Computed values

InGaO₃ (R3c) by DFT-PBE => softest optical mode frequency at q = 0 (negative if unstable) 127.5 cm-1, average high-frequency dielectric constant 4.911